Q: What does sX-LDA give for an ultrathin sheet of CaBi2O4 in R-3m, No. 166 (2-layer stack)?
A: The calculated smallest direct gap is 3.402 eV.

Task: estimate the PET-OMat-S (machine-learned potential) result for a neutral Ni vacancy in Mg2Ni3As in R-3m, No. 166 (relative to the pure elements, supercell of 24 atoms).
Answer: formation energy 1.10 eV